{"compound": "Ta2CuRuNi2Ga2", "space_group": "C222", "system": "on the lattice of V2CuRuNi2Ga2", "method": "PBEsol", "D(E) averaged from about 0.2 eV below to about 0.2 eV above E_F [states/eV per atom]": 0.477}
{"compound": "Sc₃TiIr₄", "space_group": "P4/mmm, #123", "method": "PBEsol", "D(E) averaged from about 0.2 eV below to about 0.2 eV above E_F [states/eV per atom]": 0.443, "Voigt–Reuss–Hill shear modulus [GPa]": 74.66, "Hill Young's modulus E_H [GPa]": 197.9, "C11 [GPa]": 303.3, "C12 [GPa]": 107.5, "C13 [GPa]": 159.5}
{"compound": "In₄NAs₃", "space_group": "Pmm2, #25", "method": "r2SCAN", "D(E) averaged from about 0.2 eV below to about 0.2 eV above E_F [states/eV per atom]": 0.030}
{"compound": "CoGa₂", "space_group": "P4/mmm, #123", "method": "rMGGAC", "D(E) averaged from about 0.2 eV below to about 0.2 eV above E_F [states/eV per atom]": 0.510, "mean carrier speed at the Fermi energy [10⁵ m/s]": 5.584}
{"compound": "lead(IV) sulfide", "space_group": "R-3m, #166", "method": "rVV10", "D(E) averaged from about 0.2 eV below to about 0.2 eV above E_F [states/eV per atom]": 0.497}
{"compound": "Ti₃Pt₄", "space_group": "I4/mmm, #139", "method": "GAM", "D(E) averaged from about 0.2 eV below to about 0.2 eV above E_F [states/eV per atom]": 1.056}
{"compound": "Fe2Ni3Pd", "space_group": "P4/mmm", "method": "MS-PBEl", "D(E) averaged from about 0.2 eV below to about 0.2 eV above E_F [states/eV per atom]": 0.760, "spin polarization near the Fermi level [%]": -56.55, "largest local spin magnetic moment μ_spin [Bohr magnetons]": 2.826}
{"compound": "tetrataenite (NiFe)", "system": "+1.5% biaxial strain in (110), no Poisson relaxation", "method": "LDA", "D(E) averaged from about 0.2 eV below to about 0.2 eV above E_F [states/eV per atom]": 0.612, "mean carrier speed at the Fermi energy [10⁵ m/s]": 4.693, "spin polarization near the Fermi level [%]": -44.85, "largest local spin magnetic moment μ_spin [Bohr magnetons]": 2.703, "energy difference ΔE with respect to the unstrained lattice [meV/atom]": 7.259, "average in-plane stress (σ_xx + σ_yy)/2 (tensile > 0) [GPa]": 7.090, "lab value": "unstrained Fe0.5Ni0.5 (alloy, Fm-3m): ordered moment = 2.54 μB (single crystal, for Fe, 300 K, disordered, neutron scattering)"}